Simulation summary

HSE06 gives a Mo_i center in monoclinic HfO2 (P21/c, monoclinic) (charge +1, spin 1/2, about C1 symmetry, nucleus: O with 1 Mo at 2.10 Å and 3 Hf at 2.10 to 2.18 Å, 2.1 Å from the atom with the most spin) a principal ¹⁷O hyperfine value (smallest in size) of 2.09 MHz, a principal ¹⁷O hyperfine value (middle in size) of 4.11 MHz, a principal ¹⁷O hyperfine value (largest in size) of -5.82 MHz and a core-polarization part of the isotropic ¹⁷O hyperfine coupling of 0.91 MHz.